At the GLLB-SC level, a two-dimensional crystal of lead monoxide (PbO) (uniaxial strain εyy = -1.2%, y in-plane and ⊥ shortest lattice vector) shows an electron effective mass of 0.43 m_e. According to PBEsol, ordered Si0.5Ge2.5N4 in No. 6 (biaxially strained by -1% in the (010) plane) has a lattice constant a of 7.888 Å, a lattice constant b of 3.067 Å, a lattice constant c of 7.903 Å, a density of 5.041 g/cm³, a mean distance to the nearest neighbour of 1.798 Å and a shortest distance from Si to its first shell of neighbours of 1.727 Å. At the PBE level, zinc blende Si0.5Ge0.5 shows a theoretical band gap of 0.61 eV. In experiments on Si0.5Ge0.5 (alloy, amorphous), the optical gap is 1.45 eV (film, hydrogenated a-Si,Ge:H, about 50 at.% Ge, glow discharge, Tauc plot). According to PBEsol, InBAs2 in R3m has a volume of 20.4 Å³/atom. At the PBE+D3(BJ) level, Li3NO4 in No. 62 (remark: doubtful: it includes the strain energy of another functional's geometry) shows a formation energy of -1.29 eV/atom. At the optB88-vdW level, the Li-Pd-In compound Li2PdIn in No. 216 (in the unit cell of Li2PdAl) shows a density of states at the Fermi level of 0.341 states/eV per atom and a mean Fermi velocity of 9.413 10⁵ m/s. According to vdW-DF-C09, ScLuTi2O6 (scandium lutetium titanium oxide) in No. 164 (biaxially strained by +2.4% in the (10-10) plane) has a density of states within about 0.2 eV of the Fermi level of 0.474 states/eV per atom, a spin polarisation near the Fermi level of 48.82 % and a largest spin moment on one atom of 0.370 μB. At the PBE level, FePb2TaO6 in Fm-3m (remark: not the ground state) shows a volume of 13.2 Å³/atom. At the PET-OMat-S (machine-learned potential) level, Mg4P2Se in No. 123 shows a volume of 21.8 Å³/atom. At the rSCAN level, a sheet of Bi3SbTe6 shows an ionization potential of 5.53 eV. According to PBE, FeNiO2 (iron nickel oxide) in No. 123 (biaxially strained by -1.5% in the (001) plane) has a volume of 9.7 Å³/atom. At the PET-OMAD-S (machine-learned potential) level, Al5InN6 (aluminum indium nitride) in No. 164 shows a formation energy of -1.06 eV/atom. According to MACE-MPA-0 (machine-learned potential), NaAgTaNbO6 in R3 has a bulk modulus of 77 GPa. At the PBE+U level, cobalt ferrite (CoFe2O4) in No. 227 ((001) plane strained biaxially by -3%, remaining dimensions unchanged) shows a magnetic moment of 1.86 μB/atom. As measured, unstrained CoFe2O4 (spinel, Fd-3m) has a saturation moment per atom of 0.524 μB. According to GW (G0W0@PBE), ordered Sn0.5Si0.5O2 in No. 109 has a theoretical band gap of 4.45 eV. At the PET-OMat-S (machine-learned potential) level, ordered Ge0.75Si0.25O2 in No. 5 (+2% axial strain in the [100] direction) shows a volume of 15.7 Å³/atom.